DFT results

Ag/Mo(110) (single adatom, 3% biaxial tensile strain)
functional: transition-state theory on RPBE with r2SCAN+rVV10's prefactor
remark: not checked against measurements; only a scale, as the barrier is under 3 kT
hopping rate per path in the easiest direction at 400 °C: 5.2e+10 s⁻¹